{"compound": "Ir2W2PO9", "space_group": "P1", "system": "close pair", "method": "optB88-vdW", "electronic density of states near the Fermi level (within about 0.4 eV) [states/eV per atom]": 0.274}